First-principles data

We ran LAK on r2SCAN geometries on an O atom (of a hydroxyl; neighbours Zn at 1.97 Å (which has 4 O), In at 2.12 Å (6 O); H at 0.971 Å; 0.97 Å from the defect) at interstitial H (charge +1; as a hydroxyl; nearest metals Zn at 2.4 Å, In at 2.7 Å, Zn at 2.9 Å, Ga at 3.0 Å and Zn at 3.0 Å) in amorphous InGaZnO4 quenched at 3 K/ps (remark: such values missed their lab check; a learned potential made the glass; includes a lasting rearrangement of the glass; the sign means little, as η is near 1) and found that its oxygen-17 quadrupolar coupling C_Q is -6.47 MHz and its η (EFG) is 1.